Computed values

| Compound | Symmetry | Case | Theory | Result |
|---|---|---|---|---|
| B1 ScN | - | (110) face, 16.0 Å thick | PBE | electron affinity 3.22 eV |
| CoAg | P-6m2 | (11-20) surface, 4.1 Å film | PBE | average nearest-neighbor distance ⟨d_NN⟩ 2.477 Å; slab thickness d between the centres of the outermost atoms 2.962 Å; smallest interatomic separation 2.107 Å |